First-principles data

scandium gallium nitride Sc<sub>6</sub>GaN<sub>7</sub> in I4/mmm by DFT-LDA -> formation energy -2.0 eV atom⁻¹
Co<sub>5</sub>BSi<sub>2</sub> in I4/mcm by GGA-PBEsol -> formation energy -0.5 eV atom⁻¹
CuHg2GaS4 in I-4 by HSE -> formation energy -0.5 eV atom⁻¹
rubidium calcium tin selenide Rb<sub>2</sub>CaSn<sub>2</sub>Se<sub>4</sub> in C2/m by SevenNet-0 (machine-learned potential) -> formation energy -1.1 eV atom⁻¹